formula & symmetry & theory & bulk modulus K [GPa] \\
\hline
Th2SnN2 & I4/mmm, No. 139 & r2SCAN meta-GGA & 62 \\